DFT results

| formula | space group | system | method | remark | result |
|---|---|---|---|---|---|
| Mn2CoS5O | Cm | - | HSE06 | - | density of states within about 0.4 eV of the Fermi level 0.223 states/eV per atom; spin polarisation near the Fermi level 45.05 %; largest spin moment on one atom 3.295 μB |
| In3Ga3P2Sb4 | Cm | Cd(In) (site 1 of 3), 1 of 9 replaced | r2SCAN | - | density of states within about 0.4 eV of the Fermi level 0.138 states/eV per atom |
| TaW4N5 (tantalum tungsten nitride) | P-6m2 | - | HSE06 | doubtful: the cell's symmetry or starting geometry may have kept it from a lower structure | density of states within about 0.4 eV of the Fermi level 0.362 states/eV per atom |
| Mg2CrRh5B2 (magnesium chromium rhodium boride) | P4/mbm | - | r2SCAN+rVV10 | not the ground state | density of states within about 0.4 eV of the Fermi level 0.458 states/eV per atom; spin polarisation near the Fermi level 38.27 %; largest spin moment on one atom 2.816 μB |
| TiCrN2 | P-3m1 | Mn substituting for Cr (site 1 of 2), 1 in 12 | PBEsol | not the ground state | density of states within about 0.4 eV of the Fermi level 0.611 states/eV per atom; spin polarisation near the Fermi level 32.08 %; net spin moment of the cell 26.19 μB; largest spin moment on one atom 2.333 μB |
| BaAg4As2 (barium silver arsenide) | P4_2/mnm | Se(As), 1 of 8 replaced | r2SCAN | - | density of states within about 0.4 eV of the Fermi level 0.197 states/eV per atom |
| intermetallic Ir5Rh2Co7 | P3m1 | Pt(Co) (site 6 of 7), 14.3% Pt-doped | TPSS | - | density of states within about 0.4 eV of the Fermi level 1.202 states/eV per atom; spin polarisation near the Fermi level -14.79 %; largest spin moment on one atom 1.975 μB |
| Ca2Rh4Sn3Sb (calcium rhodium tin antimonide) | P-4m2 | Va(Rh)⁰ (site 3 of 3), 30 atoms/cell | r2SCAN | - | density of states within about 0.4 eV of the Fermi level 0.478 states/eV per atom |
| LaPt2Ag3 | P6/mmm | neutral La vacancy, 36-atom cell | TM | - | density of states within about 0.4 eV of the Fermi level 0.353 states/eV per atom |
| Hf2VZn | P4/mmm | neutral Zn-on-Hf antisite, 32-atom cell | r2SCAN | - | density of states within about 0.4 eV of the Fermi level 0.717 states/eV per atom; spin polarisation near the Fermi level -24.71 %; net spin moment of the cell 17.63 μB; largest spin moment on one atom 2.075 μB |
| Sc2Ir2O7 (scandium iridium oxide) | Fd-3m | - | PBEsol | - | density of states within about 0.4 eV of the Fermi level 0.499 states/eV per atom |
| intermetallic Ru3Ir2Cu2Al3 | P-1 | Ru(Ir)⁰, 30 atoms/cell | r2SCAN | - | density of states within about 0.4 eV of the Fermi level 0.871 states/eV per atom |
| intermetallic Au2AgIn2 | Pmmn | Va(Au)⁰ (next to 2 Ag and 6 In), 30 atoms/cell | BEEF-vdW | - | density of states within about 0.4 eV of the Fermi level 0.347 states/eV per atom |
| Hf4C3S | R-3m | neutral Hf vacancy (3-fold site), 32-atom cell | HSE06 | - | density of states within about 0.4 eV of the Fermi level 0.105 states/eV per atom |
| V5P3N | P6_3/mcm | Va(V)⁰ (8-fold site), 36 atoms/cell | r2SCAN | - | density of states within about 0.4 eV of the Fermi level 0.754 states/eV per atom |
| α-titanium | P6_3/mmc | La(Ti), 1 of 36 replaced | HISS | - | density of states within about 0.4 eV of the Fermi level 0.643 states/eV per atom |